DFT results

ordered HgSe0.75S0.25 (space group Amm2) (under uniaxial strain of -3% in the [010] direction) was studied in AM05, where its strain energy equals 2.725 meV/atom and its uniaxial tensile stress (negative in compression) equals -1.001 GPa.
RuNbSi (space group P-6m2) was studied in PBEsol, where its formation enthalpy equals -0.59 eV per atom.
BeLi2SiSe4 (space group I-4) was studied in PBEsol, where its elastic-constant Debye temperature T_D equals 280.5 K.
Within HSE12s, ZnCo2ZrHf (space group Imm2) (under uniaxial strain of +1.5% in the [010] direction) is found to have a density of states N(E) averaged over approximately E_F ± 0.2 eV of 0.574 states/eV per atom, a strain energy of 2.118 meV/atom and a uniaxial tensile stress (negative in compression) of 2.956 GPa.
Within HSE06, Li2BaI4 (space group C2/m) (remark: doubtful: two programs disagree under PBEsol) is found to have an average distance from the Ba site to its 6 nearest neighbors of 3.451 angstrom.
Within HSE06, A15 Fe (+2.4% equibiaxial strain in (001)) is found to have a calculated bandgap energy of 0.00 eV. In the lab, unstrained Fe (Im-3m) shows a band gap of 0 eV (a metal, no gap).
Within r2SCAN+rVV10, CrB2 (space group P63/mmc) is found to have a calculated bandgap energy of 0.00 eV. In experiments on CrB2 (P6/mmm), the band gap is 0 eV (a metal, no gap).
PbK2SeSO8 (space group R3m) was studied in r2SCAN, where its V/N equals 14.6 Å³/atom.
Within PBEsol, La2CoSn (space group R3m) (+0.8% biaxial strain in the (11-20) plane) is found to have a softest optical mode frequency at q = 0 (negative if unstable) of 79.91 1/cm.
B2 AlCo was studied in mBEEF, where its V/N equals 11.1 Å³/atom.
Within PBEsol, Hf2SiO (space group P63/mmc) (+0.5% equibiaxial strain in (0001)) is found to have a V/N of 14.3 Å³/atom.
Al2PdNi3Mg2 (space group I4mm) was studied in PBEsol, where its V/N equals 13.3 Å³/atom.
Within PBEsol, HfScB4 (space group Immm) (remark: without LO-TO splitting) is found to have an ω_max(Γ) of 820 1/cm.
Cu4ZrLi (space group F-43m) (applied [110]–[001] shear of +1.5%) was studied in PBEsol, where its softest optical mode frequency at q = 0 (negative if unstable) equals 113.8 1/cm.
Cr8MgGa (space group P-1) was studied in HSE06, where its calculated bandgap energy equals 0.00 eV.
Within PET-MAD-S 1.6 (machine-learned potential), ZnCN2 (space group R-3m) is found to have a formation enthalpy of -0.17 eV per atom.